First-principles data

Compound  Space group  Method  Net magnetic moment [μB/atom]
Al₄Ag₂Ti₃  P3̄m1  DFT-r2SCAN  0.00
SnVNi₂  I4/mmm  DFT-r2SCAN  0.00
CrLaSrO₄  I4mm  r2SCAN+U  0.00
ReLiO₃  Im3̄  DFT-r2SCAN  0.00